compound, symmetry, functional, result
Sn3Se2S2, C2/m, r²SCAN+rVV10, electron effective mass at 31° from [101] 0.23 m₀; electron effective mass along b 0.39 m₀; electron effective mass at 14° from [10−1] 0.71 m₀
BaZnMoF7, P2_1/c, r²SCAN+U, electron effective mass along b 0.58 m₀; electron effective mass me* at 2° from a 0.59 m₀; effective electron mass at 2° to the ab-plane normal 0.69 m₀
C18H20N2S2, P-1, r²SCAN+rVV10, effective electron mass at 4° to the a* axis 3.4 m₀; me* at 4° from b 5.5 m₀; effective electron mass at 2° to the ab-plane normal 43 m₀
C18H14F4I2N2S2, P-1, r²SCAN+rVV10, conduction-band effective mass along the [01−1] axis 3.9 m₀; electron effective mass at 21° from [1−1−1] 21 m₀; electron effective mass at 18° from [110] 47 m₀
RbUNbO6, Imma, r2SCAN, electron effective mass along b 8.9 m₀
Sr3CaBi2, Ibam, r²SCAN+rVV10, electron effective mass along b 0.53 m₀; me* along c 0.77 m₀; electron effective mass along the a axis 0.79 m₀
Bi2GeO5, Cmc2_1, r2SCAN, me* along c 0.41 m₀; electron effective mass along b 0.44 m₀; electron effective mass along the a axis 1.5 m₀
BiMg30CoO32, P4/mmm, r²SCAN+U, in-plane (ab) electron effective mass 0.58 m₀; me* along c 0.61 m₀
Tl3NdPm2Te6, C2/m, r²SCAN+rVV10, electron effective mass along the a axis 0.40 m₀; electron effective mass along b 0.40 m₀; me* (⊥ ab) 3.6 m₀
Rb2CdP2O7, P2_1/c, r2SCAN, electron effective mass along the a axis 0.49 m₀; electron effective mass along b 0.50 m₀; me* (⊥ ab) 0.72 m₀
CuAlTe2, Pm, r²SCAN+rVV10, electron effective mass me* at 34° from c 0.33 m₀; electron effective mass along b 0.59 m₀; effective electron mass at 34° to the a* axis 0.74 m₀
CuBSeS, Cc, r2SCAN, electron effective mass along b 0.38 m₀; electron effective mass me* at 3° from a 0.38 m₀; effective electron mass at 3° to the ab-plane normal 0.73 m₀
KErP2S7, P21/c, r2SCAN, electron effective mass me* at 5° from c 1.9 m₀; electron effective mass along b 3.7 m₀; effective electron mass at 5° to the a* axis 5.9 m₀
C6H14Mn2N2O10P2, P2_1/c, r²SCAN+rVV10, electron effective mass along the a axis 3.9 m₀
TbCrO3, Pnma, r²SCAN+U, electron effective mass along the a axis 1.2 m₀; me* along c 1.2 m₀; electron effective mass along b 1.6 m₀
Cs2Cd2Se2S, C2/m, r²SCAN+rVV10, electron effective mass along b 0.24 m₀; electron effective mass me* at 9° from a 0.25 m₀; effective electron mass at 9° to the ab-plane normal 0.36 m₀
hexagonal CsNiF3, P6_3/mmc, r²SCAN+U, in-plane (ab) electron effective mass 42 m₀; me* along c 20 m₀
RbFe2Cl6, C2, r²SCAN+U+rVV10, me* along c 3.8 m₀
VNCl4, P-1, r²SCAN+U+rVV10, electron effective mass at 2° from [111] 4.9 m₀; electron effective mass at 7° from [1−10] 30 m₀
RbLiMgSe2, C2/m, r²SCAN+rVV10, electron effective mass along b 0.26 m₀; electron effective mass at 7° from [101] 0.29 m₀; electron effective mass at 11° from [10−1] 0.32 m₀
V9O22, P21, r²SCAN+U, electron effective mass along b 10 m₀
Li5ReN4, Pmmn, r2SCAN, electron effective mass along b 1.4 m₀; electron effective mass along the a axis 1.9 m₀; me* along c 3.4 m₀
MnOCl, P2_1/m, r²SCAN+U+rVV10, electron effective mass along b 0.32 m₀; electron effective mass me* at 3° from a 4.9 m₀; effective electron mass at 3° to the ab-plane normal 17 m₀
Cs3Ta2Ni3S8, C2, r²SCAN+rVV10, electron effective mass along b 3.9 m₀; effective electron mass at 11° to the a* axis 17 m₀